Computed values

Compound  Case  Functional  Remark  Stable charge state in the p-type limit (E_F at the top of the 4H-SiC valence band) [e]  Equilibrium defect charge with E_F aligned to the bottom of the conduction band of 4H-SiC [e]
O vacancy with added 2 F near the interface of SiO2 on the polar faces of 4H-SiC  0.7 Å into a-SiO₂ from interface 2 (a-SiO₂ on C-face (0001̄) 4H-SiC)  hybrid DFT (HSE06)  one site in one model; shallow levels aren't counted; its depth differs with its charge  0.00  -2